formula	symmetry	functional	result
tetragonal GaInMg5	P4/mmm	r²SCAN	interband imaginary permittivity ε″ at 3 eV 9.9; interband imaginary permittivity ε″ at 5 eV 1.5
ZrPtZn3	P21/m	r²SCAN	interband imaginary permittivity ε″ at 0.5 eV 67; interband imaginary permittivity ε″ at 0.75 eV 43; interband imaginary permittivity ε″ at 1 eV 28; interband imaginary permittivity ε″ at 1.25 eV 24; interband imaginary permittivity ε″ at 1.5 eV 21; interband imaginary permittivity ε″ at 2 eV 19